Simulation summary

Compound	Symmetry	System	Functional	Remark	Formation energy with Fermi level in mid gap [eV]	Most stable charge with Fermi level in mid gap [e]
ordered Sc0.125Al0.875N	Cm, #8	Li substituting for Al, alloy with ordered site occupancy, 2a crystallographic site with 4 adjacent nitrogen atoms, 1.91 Å away on average, μ_i set to the energy per atom of each pure element	rev-vdW-DF2 with HSE06 band edges	a lower state may be missing; not checked against measurements	3.45	-2
InAl3P4	P-43m	interstitial Si, an ordered alloy, with the pure elements as reservoirs	r²SCAN with HSE06 band edges	a lower state may be missing; not checked against measurements	3.86	2